First-principles data

Crystal  Case  Method  Remark  Result
amorphous InGaZnO₄ quenched at 3 K/ps  In atom (bonded to 6 O; 3.88 Å from the defect) at an O vacancy (charge 0; the missing O was bonded to 2 In and 1 Ga; nearest metals Ga at 1.5 Å, In at 1.8 Å, In at 2.4 Å, Zn at 3.2 Å and Zn at 3.2 Å)  LAK on r2SCAN geometries  such values missed their lab check, which had only other elements; a learned potential made the glass  ¹¹⁵In quadrupolar coupling constant C_Q -207 MHz
amorphous InGaZnO_x (In/Ga/Zn molar ratio 2/1/1)  In atom (bonded to 5 O at 2.06 to 2.22 Å), undefected host, quenched structure no. 7  r2SCAN with semicore states  such values missed their lab check, which had only other elements; a learned potential made the glass  ¹¹⁵In quadrupolar coupling constant C_Q -177 MHz
amorphous InGaZnO_x (In/Ga/Zn molar ratio 3/1/1)  In atom (bonded to 5 O; 3.55 Å from the defect) at an O vacancy holding one H (charge +1; as H on metal; the missing O was bonded to 2 In and 1 Zn; nearest metals In at 1.9 Å, In at 2.2 Å, Zn at 3.0 Å, Ga at 3.2 Å and In at 3.7 Å)  LAK on r2SCAN geometries  such values missed their lab check, which had only other elements; a learned potential made the glass; includes a lasting rearrangement of the glass  ¹¹⁵In quadrupolar coupling constant C_Q 307 MHz
amorphous In-Zn oxide (In:Zn = 2:1)  In atom (bonded to 6 O; 2.81 Å from the defect) at an O vacancy holding one H (charge -1; as H on metal; the missing O was bonded to 3 In and 1 Zn; nearest metals Zn at 1.8 Å, In at 1.8 Å, In at 2.2 Å, Zn at 2.9 Å and In at 3.2 Å)  DFT-r2SCAN  such values missed their lab check, which had only other elements; a learned potential made the glass; it may ionize in a larger cell; metals trap two of the electrons, and in HSE06 such forms are almost never as stable as charge +1; the sign means little, as η is near 1  ¹¹⁵In quadrupolar coupling constant C_Q 255 MHz; quadrupole asymmetry parameter η 0.95
amorphous InGaZnO_x (In/Ga/Zn molar ratio 2/2/1)  In atom (bonded to 5 O at 2.06 to 2.23 Å), undefected host, quenched structure no. 3  r2SCAN with semicore states  such values missed their lab check, which had only other elements; a learned potential made the glass  ¹¹⁵In quadrupolar coupling constant C_Q -177 MHz
amorphous InGaZnO_x (In/Ga/Zn molar ratio 2/1/2)  In atom (bonded to 5 O; to 6 O without the defect; 2.37 Å from the defect) at an O vacancy holding one H (charge +1; as H on metal; the missing O was bonded to 3 In and 1 Ga; nearest metals Ga at 1.8 Å, In at 2.4 Å, In at 2.5 Å, In at 2.5 Å and Ga at 3.6 Å)  DFT-r2SCAN  such values missed their lab check, which had only other elements; a learned potential made the glass  ¹¹⁵In quadrupolar coupling constant C_Q 115 MHz; quadrupole asymmetry parameter η 0.77
amorphous In2O3  In atom (bonded to 6 O at 2.08 to 2.31 Å), defect-free, quenched sample 1  r2SCAN with semicore states  such values missed their lab check, which had only other elements; a learned potential made the glass  ¹¹⁵In quadrupolar coupling constant C_Q 253 MHz
amorphous InGaZnO_x (In/Ga/Zn molar ratio 1/3/2)  In atom (neighbours O at 2.02, 2.08 and 2.11 Å; H at 1.82 Å; nearest metal Ga at 2.96 Å; 1.82 Å from the defect) at an O vacancy holding one H (charge +1; as H on metal; the missing O was bonded to 2 In, 1 Ga and 1 Zn; nearest metals In at 2.1 Å, In at 2.2 Å, Ga at 2.2 Å, Zn at 2.6 Å and Zn at 3.6 Å)  DFT-r2SCAN  such values missed their lab check, which had only other elements; a learned potential made the glass; the sign means little, as η is near 1  ¹¹⁵In quadrupolar coupling constant C_Q 237 MHz; quadrupole asymmetry parameter η 0.96
amorphous InGaZnO_x (In/Ga/Zn molar ratio 2/1/3)  In atom (bonded to 7 O at 2.12 to 2.52 Å), undefected host, quenched structure no. 1  DFT-r2SCAN  such values missed their lab check, which had only other elements; a learned potential made the glass  ¹¹⁵In quadrupolar coupling constant C_Q 183 MHz; quadrupole asymmetry parameter η 0.89
amorphous In-Zn oxide (In:Zn = 1:1)  In atom (bonded to 6 O; 3.94 Å from the defect) at an O vacancy (charge 0; the missing O was bonded to 2 In and 3 Zn; nearest metals Zn at 1.7 Å, In at 2.0 Å, Zn at 2.2 Å, Zn at 2.6 Å and In at 2.6 Å)  DFT-r2SCAN  such values missed their lab check, which had only other elements; a learned potential made the glass  ¹¹⁵In quadrupolar coupling constant C_Q 136 MHz; quadrupole asymmetry parameter η 0.60
amorphous In-Ga-Zn oxide (In:Ga:Zn = 1:1:2)  In atom (bonded to 6 O; 2.75 Å from the defect) at interstitial H (charge -1; as a hydroxyl; nearest metals Zn at 2.4 Å, Zn at 2.5 Å, In at 2.7 Å, Zn at 2.8 Å and Zn at 3.3 Å)  LAK on r2SCAN geometries  such values missed their lab check, which had only other elements; a learned potential made the glass; metals trap two of the electrons, and in HSE06 such forms are almost never as stable as charge +1; includes a lasting rearrangement of the glass  ¹¹⁵In quadrupolar coupling constant C_Q -195 MHz
amorphous InGaZnO_x (In/Ga/Zn molar ratio 3/1/2)  In atom (bonded to 5 O at 2.02 to 2.27 Å), undefected host, quenched structure no. 6  HSE06 on r2SCAN geometries  such values missed their lab check, which had only other elements; a learned potential made the glass  ¹¹⁵In quadrupolar coupling constant C_Q -348 MHz
amorphous In-Ga-Zn oxide (In:Ga:Zn = 5:1:6)  In atom (bonded to 4 O; 3.94 Å from the defect) at an O vacancy holding two H (charge +2; as one H on metal and a hydroxyl; the missing O was bonded to 2 In and 1 Ga; nearest metals Ga at 1.7 Å, In at 2.1 Å, Zn at 3.2 Å, In at 3.3 Å and Zn at 3.4 Å)  HSE06 on r2SCAN geometries  such values missed their lab check, which had only other elements; a learned potential made the glass  ¹¹⁵In quadrupolar coupling constant C_Q 186 MHz
amorphous indium-zinc oxide (5:1 In:Zn)  In atom (bonded to 6 O; 3.00 Å from the defect) at interstitial H (charge +1; as a hydroxyl; nearest metals In at 2.5 Å, In at 2.6 Å, In at 2.7 Å, In at 2.9 Å and In at 3.0 Å)  HSE06 on r2SCAN geometries  such values missed their lab check, which had only other elements; a learned potential made the glass  ¹¹⁵In quadrupolar coupling constant C_Q 175 MHz
amorphous indium-zinc oxide (1:3 In:Zn)  In atom (bonded to 5 O; 3.96 Å from the defect) at interstitial H (charge -1; as H on metal; nearest metals Zn at 1.6 Å, Zn at 1.9 Å, In at 2.7 Å, Zn at 2.9 Å and Zn at 2.9 Å)  HSE06 on r2SCAN geometries  such values missed their lab check, which had only other elements; a learned potential made the glass; usually not the lowest form at this charge; includes a lasting rearrangement of the glass  ¹¹⁵In quadrupolar coupling constant C_Q -127 MHz
amorphous In-Ga-Zn oxide (In:Ga:Zn = 4:1:1)  In atom (bonded to 5 O; to 6 O without the defect; 3.75 Å from the defect) at interstitial H (charge -1; as H on metal; nearest metals In at 1.8 Å, In at 1.9 Å, Zn at 3.1 Å, In at 3.3 Å and Ga at 3.3 Å)  DFT-r2SCAN  such values missed their lab check, which had only other elements; a learned potential made the glass; usually not the lowest form at this charge; the sign means little, as η is near 1  ¹¹⁵In quadrupolar coupling constant C_Q 196 MHz; quadrupole asymmetry parameter η 0.92
amorphous InGaZnO_x (In/Ga/Zn molar ratio 4/2/3)  In atom (bonded to 5 O at 2.03 to 2.21 Å), undefected host, quenched structure no. 5  HSE06 on r2SCAN geometries  such values missed their lab check, which had only other elements; a learned potential made the glass  ¹¹⁵In quadrupolar coupling constant C_Q -229 MHz
amorphous indium-zinc oxide (1:5 In:Zn)  In atom (bonded to 5 O; 3.69 Å from the defect) at an O vacancy (charge +2; the missing O was bonded to 4 Zn; nearest metals Zn at 1.7 Å, Zn at 2.1 Å, Zn at 2.9 Å, Zn at 2.9 Å and Zn at 3.0 Å)  LAK on r2SCAN geometries  such values missed their lab check, which had only other elements; a learned potential made the glass  ¹¹⁵In quadrupolar coupling constant C_Q 81 MHz
amorphous InGaZnO_x (In/Ga/Zn molar ratio 10/1/1)  In atom (bonded to 5 O; 2.87 Å from the defect) at an O vacancy holding two H (charge 0; as two H on metals; the missing O was bonded to 3 In and 1 Zn; nearest metals In at 2.1 Å, In at 2.2 Å, Zn at 2.3 Å, In at 3.1 Å and In at 3.2 Å)  DFT-r2SCAN  such values missed their lab check, which had only other elements; a learned potential made the glass  ¹¹⁵In quadrupolar coupling constant C_Q 264 MHz; quadrupole asymmetry parameter η 0.34
amorphous InGaZnO_x (In/Ga/Zn molar ratio 5/1/3)  In atom (bonded to 6 O; 3.35 Å from the defect) at interstitial H (charge -1; as H on metal; nearest metals In at 1.9 Å, In at 1.9 Å, In at 2.5 Å, In at 2.8 Å and Zn at 3.3 Å)  LAK on r2SCAN geometries  such values missed their lab check, which had only other elements; a learned potential made the glass; usually not the lowest form at this charge  ¹¹⁵In quadrupolar coupling constant C_Q -181 MHz
amorphous InGaZnO_x (In/Ga/Zn molar ratio 1/2/1)  In atom (bonded to 4 O and 1 H; to 5 O without the defect; 1.92 Å from the defect) at an O vacancy holding one H (charge +1; as H on metal; the missing O was bonded to 1 In, 2 Ga and 1 Zn; nearest metals Ga at 1.8 Å, Ga at 2.1 Å, In at 2.2 Å, Zn at 2.4 Å and Zn at 3.6 Å)  LAK on r2SCAN geometries  such values missed their lab check, which had only other elements; a learned potential made the glass  ¹¹⁵In quadrupolar coupling constant C_Q 315 MHz
amorphous indium-zinc oxide (1:2 In:Zn)  In atom (bonded to 5 O at 2.08 to 2.24 Å), undefected host, quenched structure no. 2  HSE06 on r2SCAN geometries  such values missed their lab check, which had only other elements; a learned potential made the glass  ¹¹⁵In quadrupolar coupling constant C_Q 199 MHz
amorphous indium-gallium oxide (3:1 In:Ga)  In atom (bonded to 6 O at 2.10 to 2.33 Å), undefected host, quenched structure no. 2  HSE06 on r2SCAN geometries  such values missed their lab check, which had only other elements; a learned potential made the glass  ¹¹⁵In quadrupolar coupling constant C_Q -167 MHz